{"formula": "SrZrN2", "sg": "R-3m", "case": "temperature: 300, bands: hse06, doping: 19", "xc": "Boltzmann transport at a constant relaxation time (r2SCAN's bands fitted to HSE06's, with spin-orbit coupling)", "Seebeck coefficient with 10¹⁹ holes per cm³ at 300 K from the bands alone [μV/K]": 270, "conductivity mass with 10¹⁹ holes per cm³ at 300 K [mₑ]": 0.57, "complexity factor with 10¹⁹ holes per cm³ at 300 K": 1.7, "peak power factor with holes at 300 K for 10 fs [μW/(cm K²)]": 6.5, "peak power factor with holes at 300 K for 10 fs along the best axis [μW/(cm K²)]": 8.1, "ratio of the best axis's peak power factor with holes at 300 K to the worst axis's at that doping": 2.6}